Computed values

tetragonal Cs₂CdCl₂F₂ in I4/mmm was studied in PBE, where its direction-averaged hole mass m_h (harmonic mean) equals 0.868 mₑ.